Calculated properties

At the RPBE//rev-vdW-DF2 level, the reaction CH2C(CH)CH2* + O* → CH2C(C)CH2* + OH* on Mo(111) (remark: not checked against measurements) shows an energy change of the surface reaction, each species adsorbed on its own of 0.00 eV.
At the transition-state theory on optB88-vdW//r²SCAN+rVV10 level, HfCl4 adsorbed on a full inhibitor layer of dichlorodimethylsilane (bound by SiMe2Cl2 + H* → SiC2H6Cl* + HCl; 2.6 per nm²) on amorphous Si₃N₄ with 4.3×10¹⁴ cm⁻² NH₂ and 4.3×10¹⁴ cm⁻² NH (cell footprint 1.16 nm²) (remark: not checked against measurements; one patch of a glass that a learned potential made; the slab has a lower form; with estimated vibrations) shows an Arrhenius activation energy Ea,des for desorption of the intact molecule, T = 250 °C of 0.74 eV, a log10 k_des (k_des in s⁻¹) for desorption of the intact molecule at 150 °C of 10.7 and a log10 k_des (k_des in s⁻¹) for desorption of the intact molecule at 250 °C of 12.4.
At the hybrid DFT (HSE06) level, a nearest-neighbor Va_Si–Hᵢ pair in zinc-blende SiGe (an ordered alloy, charge -1, spin 1, about C3v symmetry, nucleus: Si with 4 Ge at 2.40 Å, 6.14 Å from the atom with the most spin, mean of 3 alike) (remark: the isotropic part lacks core polarization) shows a ²⁹Si isotropic hyperfine coupling constant of -4.07 MHz and an axial component b of the ²⁹Si hyperfine tensor (A∥ = a + 2b) of -0.67 MHz.
At the hybrid DFT (HSE06) level, interstitial H next to interstitial N in wurtzite GaN (P63mc) (charge +1, spin 1/2, about C1 symmetry, nucleus: N with 1 H at 1.03 Å, 1 N at 1.34 Å and 2 Ga at 1.97 to 1.99 Å, part of the defect, 1.34 Å from the atom with the most spin) shows a l = 1 component of the spin population in the atom's PAW sphere of 0.121 electrons.
According to RPBE//r²SCAN+rVV10, the reaction BH3(g) → BH2* + H* (dissociative adsorption) at the two atoms of the upper terrace's last dimer (bare Si and bare Si) on otherwise H-terminated Si(001)-(2×1) with rebonded SB steps (cell cross-section 4.73 nm² parallel to the surface) (remark: not checked against measurements) has a ΔE_ads before reaction (negative if bound) of -1.80 eV and a reaction energy ΔE, separated reactants → product of -1.77 eV.
According to rev-vdW-DF2, the reaction Ir(hfac)(CO)* → Ir(hfac)* + CO* on Ir(211) (hfac: hexafluoroacetylacetonate) (remark: this method missed its lab check) has an Ea from the adsorbed reactant of 0.23 eV.
At the r²SCAN + Boltzmann transport level, D019 MoIr₃ (remark: this method missed its lab check) shows an a-axis phonon-limited resistivity at 373 K of 19.2 μΩ-cm, a phonon-limited electrical resistivity along c at 373 K of 18.4 μΩ-cm and an orientationally averaged phonon-limited resistivity at 373 K of 18.9 μΩ-cm.
According to rev-vdW-DF2, a single As-for-Si substitution in the terminating Si plane of TaSi₂(101̄2) (remark: this method missed its lab check on pure metals) has a substitution energy of As for Si (As referenced to gas-phase AsH₃ minus 3/2 H₂, Si to solid Si) of -1.54 eV and a segregation energy E_seg with respect to the same type of site at a depth of 4.2 Å (negative if this site is favoured) of -1.18 eV.
At the transition-state theory on rev-vdW-DF2//r²SCAN+rVV10 level, the reaction O-[C6H12BO2]* + MoCl5 → O-MoCl4* + [C6H12BO2]Cl at a full inhibitor layer of pinacolborane (bound by HBpin + H* → BC6H12O2* + H2; 2.8 per nm²) on a-SiO₂ with an OH site density of 4.1 sites/nm² (cell footprint 1.45 nm², gas pressure set to 10 Pa) (remark: not checked against measurements; one patch of a glass that a learned potential made; the reference layer relaxed to a lower form; the slab has a lower form; with estimated vibrations) shows a log10(r_net / s⁻¹) per site at 250 °C, competing reactions neglected of -16.7, a log10(r_net / s⁻¹) per site at 400 °C, competing reactions neglected of -13.1 and a log10(r_net / s⁻¹) per site at 550 °C, competing reactions neglected of -10.8.
According to r²SCAN+rVV10, a surface O atom (bonded to H and 2 Ga; 0.4 Å below the adsorbate-free surface's top heavy atom) beside reacted H2S (split into SH (on Zn) and H (on O)) on InGaZnO₄ (amorphous, bare surface) (areal coverage of 0.86 per square nanometer) (remark: one small patch, and a learned potential made the glass; other products may be lower) has an internuclear distance of the oxygen-hydrogen bond of 0.96 Å, a shortest O–Ga bond of 1.94 Å and a largest bond length d(O–Ga) of 1.96 Å.
At the r²SCAN+rVV10 level, the reaction [C6H6N]* + Hf(NMe2)4 → NMe2* + [C6H6N]Hf(NMe2)3 (Hf(NMe2)4 = tetrakis(dimethylamido)hafnium) at a full inhibitor layer of aniline (bound by aniline → C6H6N* + ½ H2; 4.3 per nm²), less one molecule per cell, on clean NiAl (110) facet (cell footprint 0.92 nm²) (remark: not checked against measurements; from a constrained structure, not a true saddle) shows an ETS relative to the separated reactants of 1.28 eV.
At the DFT (LDA) level, a single layer of NbOI₂-type NbOCl₂ (biaxial strain ε = +2%, uniform polarization switching, fixed cell) (remark: not checked against measurements) shows a switching barrier of 33.37 meV per 8-atom cell.
At the LAK ΔSCF on r²SCAN geometries level, an O atom (of a hydroxyl; neighbours In at 2.13 Å (which has 5 O), In at 2.21 Å (5 O), In at 2.47 Å (6 O); H at 1.006 Å; 1.01 Å from the defect) at an O vacancy holding two H (charge +2; as one H on metal and a hydroxyl; the missing O was bonded to 3 In; nearest metals In at 2.0 Å, In at 2.3 Å, In at 2.6 Å, In at 2.9 Å and In at 3.3 Å) in amorphous In-Ga-Zn oxide (In:Ga:Zn = 5:1:6) (remark: a learned potential made the glass; without the cell's charged background, about 0.2 eV higher per unit of positive charge) shows a ΔBE(O 1s) relative to the O mean in the defect-free film of 1.86 eV.
According to r²SCAN+rVV10//rev-vdW-DF2, the surface reaction cyclo[CCCH(O)CHCHCH](a) → CHCHCHCCCHO(a) on the Rh(211) facet (remark: not checked against measurements; the slab's lower magnetic state isn't used) has an energy change of the surface reaction, each species adsorbed on its own of -0.13 eV.
At the rev-vdW-DF2 level, two-layer HfS₂ with antiparallel alignment and atomic planes ordered AbC AcB from bottom to top (compressive normal stress of 2 GPa across the layers, letters run bottom to top, capital letters denote anions) (remark: not checked against measurements) shows an electrostatic potential of the top vacuum region relative to the bottom one of 49.6 mV, an interlayer shear mode frequency in the rigid-layer approximation of 18.4 cm-1, a layer-breathing phonon frequency with the layers treated as rigid of 43.7 cm-1 and a V_top − V_bottom (mean electrostatic potential at each layer's atoms) of 37.5 mV.
At the HSE06 + Boltzmann transport with a constant mean free path level, LaAg₂Si₂ (I4/mmm, no. 139) (at the r2SCAN equilibrium geometry) (remark: not checked against measurements) shows a transverse ordinary magnetoresistance Δρ/ρ0 (three-axis mean, B × mean free path = 100 T·nm) of 0.69 %, a transverse ordinary magnetoresistance Δρ/ρ0 (three-axis mean, B × mean free path = 1000 T·nm) of 20 %, a longitudinal orbital magnetoresistance Δρ/ρ at Bℓ = 100 T nm, averaged over three axes of 0.47 % and a longitudinal orbital magnetoresistance Δρ/ρ at Bℓ = 1000 T nm, averaged over three axes of 15 %.
At the PBE0-D3(BJ) level, the gas-phase reaction BMe3(OH2) → BMe3 + H2O (remark: this method missed its lab check) shows a reaction enthalpy for bond cleavage at 298 K of 7.7 kJ/mol and a ΔS(298 K, 1 bar) for the reaction of 146 J/(mol K).
According to r²SCAN ΔSCF on HSE06 geometries, an O atom (bonded to 3 Hf at 2.09 to 2.16 Å; 5.3 Å into the amorphous HfO2 from the SiO2/HfO2 interface nearest the channel's lower face) in a stack of lanthanum-doped HfO₂/SiO₂ on (001) silicon (remark: atoms' shifts narrowly missed their lab check; one small model of the interface; includes this model's interface dipole) has an O 1s binding energy minus its mean inside the amorphous SiO₂ on the top side of the channel of -2.14 eV.
At the rev-vdW-DF2 on r²SCAN+rVV10 geometries level, one HF molecule in hydrogenated amorphous carbon (a-C:H, 36 at.% H, C₉₆H₅₄ cell) (remark: not checked against measurements; the glass is a bond-switching model) shows a gas permeation barrier, taken as the maximum insertion energy along the easiest path through the glass with respect to the free gas (median of 5 supercells) of 0.75 eV and a migration barrier from the lowest-energy site to the highest saddle point on the most favorable path through the glass, median across 5 simulation cells of 1.22 eV.
At the r²SCAN+rVV10 level, the reaction Mo(MeCp)(CO)2(NO) → Mo(MeCp)(CO)(NO)* + CO* (Mo(MeCp)(CO)2(NO) = dicarbonyl(methylcyclopentadienyl)(nitrosyl)molybdenum) on bare Ru(0001) (1.01 nm² cell) (remark: a structure isn't fully relaxed) shows a Mo–C separation at the saddle point for the bond that breaks of 2.66 Å, a TS imaginary frequency (lower bound) of 101 cm-1 and a ZPE correction to ETS (reference: separated reactants) of -0.06 eV.
At the transition-state theory on ωB97M-V//r²SCAN+rVV10 level, pentanenitrile adsorbed on a-Al₂O₃ with an OH site density of 7.2 sites/nm² (cell footprint 1.11 nm², gas pressure set to 10 Pa) (remark: not checked against measurements; one patch of a glass that a learned potential made; the slab has a lower form) shows a log10 of the equilibrium fractional coverage by the intact molecule at 250 °C, ignoring reactions of -2.9.
At the transition-state theory on RPBE level, a single Pt adatom on Ni(111) (remark: the same calculation in r2SCAN+rVV10 missed its lab check on barriers) shows a k_hop per path along the easiest direction (T = 25 °C) of 5.8e+10 s⁻¹.
According to HSE06-D3(BJ)//r²SCAN+rVV10, the reaction NH2* + EtOH → OEt* + NH3 (EtOH = ethanol) on AlN(0001), with NH2 on three in four of the top Al atoms and NH3 on the rest (1.00 nm² cell) (remark: not checked against measurements; the gaseous product is hardly bound there; the polar slab has an unscreened field) has a reaction energy to the adsorbed products, relative to the separated reactants of 2.33 eV.
At the transition-state theory on r²SCAN+rVV10 level, the reaction Si-N + NH3 → Si-NH2 + H-N of one molecule with one Si-N bond in amorphous SiN:H containing 20 at.% hydrogen (modeled as Si₄₄N₆₂H₂₆) (one typical bond, r = 1.75 Å, θ(Si–N–Si) = 116°/125° to it, nearest neighbors of attacked Si: 4 N, of leaving N: 3 Si) (remark: not checked against measurements; the glass is a bond-switching model; the attacked bond doesn't fully break; no tunnelling or back reaction) shows a log10 of the frequency factor in s⁻¹ at 900 °C, zero-point term included of 12.7.
According to harmonic transition-state theory on r²SCAN+rVV10//rev-vdW-DF2, the elementary step CH₃CH* + * → CH₂CH* + H* on W(110) (remark: the same calculation in rev-vdW-DF2 missed its lab check on barriers) has a log10 of the forward rate constant in s⁻¹ at 200 °C of 12.0, a log10 of the forward rate constant in s⁻¹ at 300 °C of 12.2, a log10 of the forward rate constant in s⁻¹ at 400 °C of 12.3 and a 300 °C reverse rate constant per site at unit coverages, log10(k/s⁻¹) of 2.9.
According to HSE06-D3//r²SCAN+rVV10, SiMe3(OH) adsorbed on fluorinated monoclinic HfO2(-111), with 18.3 F per nm² (coverage 0.76 per nm², intact) (remark: not checked against measurements; the surface is metastable, as it has a lower form; a bond of the surface opens) has an adsorption energy (negative if bound) of -1.64 eV.
According to a collision-limit estimate on ωB97M(2)//PBE0-D3(BJ), the gas-phase reaction [InCl2(OEt)]2 → 2 InCl2(OEt) (remark: not checked against measurements) has an upper-bound log10 k(p→∞) at 200 °C, with k in s⁻¹ of -6.9, an upper-bound log10 k(p→∞) at 300 °C, with k in s⁻¹ of -2.1 and an upper-bound log10 k(p→∞) at 400 °C, with k in s⁻¹ of 1.2.
At the r²SCAN-D4//ωB97X-D3(BJ) level, the reactant complex of the gas-phase ligand exchange Ru(EtCp)(dmpd) + AlH3 → RuH(EtCp) + AlH2(dmpd) (singlet; dmpd: 2,4-dimethylpentadienyl) (remark: not checked against measurements) shows a 298 K enthalpy referenced to the isolated reactants of -81.3 kJ/mol.
According to a collision-limit estimate on PBE0-D3(BJ), the gas-phase reaction BH2Br → BHBr + H (remark: not checked against measurements) has an upper-bound log10 k(p→∞) at 200 °C, with k in s⁻¹ of -29.3, an upper-bound log10 k(p→∞) at 300 °C, with k in s⁻¹ of -21.2 and an upper-bound log10 k(p→∞) at 400 °C, with k in s⁻¹ of -15.5.
At the r²SCAN + Boltzmann transport with a constant mean free path level, LaZn2 (Imma) (r2SCAN structure, axes a < c < b) (remark: not checked against measurements) shows a transverse ordinary magnetoresistance Δρ/ρ0 (three-axis mean, B × mean free path = 100 T·nm) of 2.5 %, a transverse ordinary magnetoresistance Δρ/ρ0 (three-axis mean, B × mean free path = 1000 T·nm) of 54 %, a longitudinal orbital magnetoresistance Δρ/ρ at Bℓ = 100 T nm, averaged over three axes of 1.4 % and a longitudinal orbital magnetoresistance Δρ/ρ at Bℓ = 1000 T nm, averaged over three axes of 30 %.
At the ωB97M-V//ωB97X-D3(BJ) level, gaseous FeH⁻ (anion of: iron monohydride) shows a lowest-energy spin multiplicity of 5.
At the r²SCAN+rVV10//rev-vdW-DF2 level, O/NiSi(010) (atomic adlayer, Ni/Si-terminated surface, b < a < c) (1.16 nm² of surface per periodic cell) (remark: not checked against measurements; the surface itself rearranges; may be too high, as it was run without spin) shows an average formation energy per adsorbed species at 6.9 per square nanometre, relative to O₂ in the gas phase of -3.76 eV, an average formation energy per adsorbed species at 10.4 per square nanometre, relative to O₂ in the gas phase of -3.75 eV, an average formation energy per adsorbed species at 11.3 per square nanometre, relative to O₂ in the gas phase of -3.69 eV, an average formation energy per adsorbed species at 12.1 per square nanometre, relative to O₂ in the gas phase of -3.65 eV and an average formation energy per adsorbed species at 13.9 per square nanometre, relative to O₂ in the gas phase of -3.58 eV.